First-principles data

At the r2SCAN+rVV10 level, a (100)-oriented surface of Cu3Ga3Al2P2Se6 (I-43m) shows a surface energy γ of 0.89 J/m2. According to r2SCAN, a (100)-oriented surface of K2AgMg4Ga4NOF24 (Pm) (remark: may be polar) has a surface energy γ of 0.50 J/m2. According to r2SCAN+rVV10, a (110)-oriented surface of CaPm2TlN (P4/mmm) has a surface energy γ of 1.25 J/m2. According to r2SCAN, a (111)-oriented surface of HfFe (Cmcm) has a surface energy γ of 1.99 J/m2.